First-principles data

Q: What does DFT (LDA) give for AuCl (P4$_2$/ncm)?
A: The B$_0$ is 24 GPa.

Q: What does DFT (PBEsol) give for ScGaN$_2$ (P4/mmm) (in the unit cell of ScAlN$_2$)?
A: The mean distance to the closest neighbouring atom is 2.147 Å and the mean Ga-site bond distance (CN = 6) is 2.151 Å.

Q: What does MACE-MPA-0 (machine-learned potential) give for WTiO$_4$ (I$\bar{4}$m2) (at p = 5 GPa) (remark: doubtful: it relaxed to a cell whose proportions differ from the given one's by over 8%)?
A: The average volume per atom is 12.2 Å3/atom.

Task: estimate the LAK result for BeAu2 (I4/mmm) (remark: doubtful: it relaxed to a cell whose proportions differ from the given one's by over 8%).
Answer: average volume per atom 15.4 Å3/atom

Task: estimate the DFT (PBEsol) result for TiNbO4 (I-4m2) (+3.38% shear strain between [100] and [001]).
Answer: magnetization M 0.09 μB per atom

Q: What does DFT (LDA) give for RuFe (Pm$\bar{3}$m)?
A: The near-Fermi-level density of states (DOS, window half-width ≈ 0.2 eV) is 1.405 states/eV per atom, the mean Fermi velocity ⟨v$_F$⟩ is 3.741 10⁵ m/s, the spin polarization P close to the Fermi level is -25.71 % and the largest single-site spin moment (m$_{max}$) is 2.391 Bohr magnetons.

Q: What does RPBE+D3 give for InGaSe$_2$ (P6$_3$mc)?
A: The average volume per atom is 27.8 Å3/atom.

Q: What does LAK give for Mg$_2$SnGeO$_6$ (R3)?
A: The electron effective mass m* is 0.33 m₀.

Q: What does DFT (PBE) give for Cu$_2$GaAlO$_4$ (P2/m)?
A: The E$_f$ is -1.69 eV atom⁻¹.

Q: What does hybrid DFT (HSE06) give for a sheet of NiPO3 (remark: not the ground state)?
A: The electron affinity (EA) is 4.39 eV.

In the lab, Ge (Fd-3m) shows a shear modulus of 54.5 GPa (isotropic aggregate from single-crystal data), a Young's modulus of 138 GPa, a C11 of 129.8 GPa (single crystal, 298 K), a C12 of 48.2 GPa (single crystal, 298 K, adiabatic), a C44 of 67 GPa (diamond, single crystal) and a Poisson's ratio of 0.26 (diamond, 300 K).
Task: estimate the DFT (PBEsol) result for Ge.
Answer: polycrystalline shear modulus in the Voigt-Reuss-Hill approximation 47.57 GPa, E$_{VRH}$ 115.5 GPa, single-crystal elastic constant C11 114.2 GPa, single-crystal elastic constant C12 43.87 GPa, single-crystal elastic constant C44 58.21 GPa and ν$_H$ 0.214

Task: estimate the DFT (LDA) result for YZn$_3$PAs$_2$ (P$\bar{6}$m2) (+0.75% (11$\bar{2}$0) biaxial strain).
Answer: calculated VBM–CBM gap 0.48 eV

Q: What does DFT (r2SCAN) give for YB2 (P6/mmm) (on the lattice of ScB2)?
A: The single-crystal elastic constant C13 is 202.7 GPa, the single-crystal elastic constant C33 is 585.1 GPa, the single-crystal elastic constant C44 is 281.2 GPa, the ν$_H$ is 0.201, the speed of sound (longitudinal, polycrystalline) is 9.942 km/s and the polycrystalline transverse sound velocity is 6.082 km/s.

Task: estimate the PET-OMat-S (machine-learned potential) result for GaAlPSb (R3m) (-3% biaxial strain in the (10-10) plane) (remark: without LO-TO splitting).
Answer: highest-frequency Γ mode without LO–TO splitting 390 cm^-1

Q: What does PBE+U give for CaCr$_7$O$_{12}$ (Im$\bar{3}$)?
A: The a-axis length is 7.471 Å.

Task: estimate the PET-OMat-S (machine-learned potential) result for NbWVSi$_6$ (I4mm).
Answer: average volume per atom 13.8 Å3/atom